formula  space group  functional  volume [Å³/atom]
WZr3  Pm-3n  BLYP  21.5